DFT results

Within rev-vdW-DF2//r2SCAN+rVV10, the reaction C5H7O2* + H2 → Hacac + H* at a full inhibitor layer of acetylacetone (enol) (bound by Hacac → C5H7O2* + ½ H2; 2.5 per nm²) on clean Ru(0001) surface (surface cell area 1.57 nm²) (remark: r2SCAN+rVV10 missed its lab check on layers' densities and losses; the adsorbed molecule has a nearly broken bond) is found to have an activation barrier from the adsorbed state of 0.30 eV.
Within RPBE//rev-vdW-DF2, the decomposition of surface-bound CH2CH to surface-bound C2H2 and hydrogen adatom on Mo(321) (remark: not checked against measurements) is found to have a reaction energy E_rxn, non-interacting separate adsorbates of -1.12 eV.
O vacancy with added N near the amorphous HfO2/amorphous In2O3 interface (1.3 Å into the a-In2O3 from interface 1) was studied in hybrid DFT (HSE06) (remark: one site in one model; this method missed its lab check), where its 14N isotropic hyperfine interaction at the main spin-bearing atom, charge state +2 equals 36.5 MHz.
Within transition-state theory on rev-vdW-DF2//r2SCAN+rVV10, the reaction [C2H3O2]* + Hf(NMe2)4 → NMe2* + [C2H3O2]Hf(NMe2)3* (Hf(NMe2)4 = tetrakis(dimethylamido)hafnium) at a full inhibitor layer of acetic acid (bound by AcOH + OH* → C2H3O2* + H2O; 5.7 per nm²), less one molecule per cell, on wurtzite CoO(0001) with 5.7 bridging OH per nm² (a model of cobalt's native oxide) (1.40 nm² cell, gas at 10 Pa) (remark: not checked against measurements; from a constrained structure, not a true saddle; other bonds change too; the product can fall back, so it assumes a further step that takes 1 s; the top may be a constrained point on the way into the layer; this method nearly closes the oxide's gap; with estimated vibrations) is found to have a log10(r_net / s⁻¹) per site at 150 °C, competing reactions neglected of -30.8, a log10(r_net / s⁻¹) per site at 250 °C, competing reactions neglected of -26.3 and a log10(r_net / s⁻¹) per site at 350 °C, competing reactions neglected of -23.4.
An In atom (bonded to 6 O at 2.08 to 2.41 Å) in amorphous 2:1:3 indium-gallium-zinc oxide (defect-free, melt-quenched sample 1) was studied in HSE06 on r2SCAN geometries (remark: such values missed their lab check, which had only other elements; a learned potential made the glass), where its C_Q(¹¹⁵In) equals -271 MHz.
the gas-phase reaction MgCl(OiPr) → MgCl + OiPr was studied in r2SCAN-D4//PBE0-D3(BJ) (remark: not checked against measurements), where its enthalpy of bond dissociation at 298 K equals 372.3 kJ mol⁻¹.
The etch step F2(g) → F (on a further Si and a further Si) + F (on its neighbour Si), with the surface's Si-Si parted (the first reaction of F2 near the Ge-Si dimer bond of (*Si)2(*SiF)GeF; Ge in place of the reacting Si atom) on Si(100)-(2×1):F with one F on each dimer atom (1.18 nm² supercell) was studied in HSE06-D3(BJ)//r2SCAN+rVV10 (remark: not checked against measurements), where its adsorption energy E_ads prior to reaction, with negative values for exothermic adsorption equals 0.02 eV and its energy of reaction, separated reactants to product equals -5.61 eV.
cubic PdIn in #221 (at the r2SCAN equilibrium geometry) was studied in DFT (r2SCAN), where its areal ballistic conductance for transport normal to the (001) plane equals 0.832 ×10¹⁵ S/m², its areal ballistic conductance for transport normal to the (110) plane equals 0.817 ×10¹⁵ S/m² and its areal ballistic conductance for transport normal to the (111) plane equals 0.847 ×10¹⁵ S/m².
wurtzite ZnO with In on 4.17% of the cation sites and compensating vacancies on 2.08% of the cation sites (stress-free, one quasi-random Zn45In2O48 cell) was studied in r2SCAN+rVV10, where its effective coordination number of zinc equals 4.0, its mean bond distance of Zn to its bonded neighbours equals 1.967 Å, its effective coordination number of indium equals 4.0, its mean bond distance of In to its bonded neighbours equals 2.066 Å, its effective coordination number of oxygen equals 3.9 and its mean bond distance of O to its bonded neighbours equals 1.970 Å.
RuI3 adsorbed on Al-terminated RuAl(100) was studied in detailed balance with unit sticking on rev-vdW-DF2 (remark: this method missed its lab check on binding energies; some starts fell apart, so it may be short-lived), where its desorption rate constant at 200 °C, log10(k/s⁻¹) equals -41.9, its desorption rate constant at 300 °C, log10(k/s⁻¹) equals -31.4 and its desorption rate constant at 400 °C, log10(k/s⁻¹) equals -24.1.
Within r2SCAN + Boltzmann transport with a constant mean free path, tetragonal Zr3Cu4Si6 in #139 (at the r2SCAN equilibrium geometry) (remark: this method missed its lab check; so anisotropic that a polycrystal's value can lie far from the mean) is found to have an apparent carrier density 1/(e·abs(⟨R_H⟩)) at 295 K of 1.75 ×10²² cm⁻³ and a Hall mobility per nm of mean free path at 295 K of 1.48 cm2/V·s.
Within HSE06 ΔSCF on r2SCAN+rVV10 geometries, a C atom (in CH3Ga; bonded to 3 H and Ga) of reacted GaMe3 (split into CH3Ga (on O) and 2 × CH3 (on Al)) on bare α-Al2O3(0001) (coverage 0.73 per nm²) (remark: its lab check passed, but had no case like this; other products may be lower) is found to have a C 1s BE (vs. E_vac of the adsorbate-free surface, one-point calibration to experiment) of 289.12 eV.